Task: estimate the PBE0-D3(BJ)//ωB97X-D3(BJ) result for WF₄Cl⁻ formation by electron attachment to gas-phase WF₄Cl₂ with loss of a neutral chlorine atom (remark: not checked against measurements).
Answer: thermochemical reaction threshold ΔE(0 K) 0.48 eV

Q: What does transition-state theory on optB88-vdW//r2SCAN+rVV10 (no better than guessing on published processes) give for the initial uptake of (diisopropylamino)silane with no inhibitor on bare W(110) versus amorphous Si₃N₄ with 4.3 NH₂ and 4.3 NH per nm² (under 10 Pa of precursor) (remark: r2SCAN+rVV10 missed its lab check on sticking probabilities; first steps on ideal surfaces, not a film's selectivity; one patch of a glass that a learned potential made; the slab has a lower form; this approach missed its lab check on selectivity; uptake on Si3N4 may be too low; uptake on W(110) may be too high)?
A: The log10 of the uptake rate ratio of W(110) to Si₃N₄ at 150 °C is 11.4, the log10 of the uptake rate ratio of W(110) to Si₃N₄ at 250 °C is 10.4 and the log10 of the uptake rate ratio of W(110) to Si₃N₄ at 350 °C is 9.8.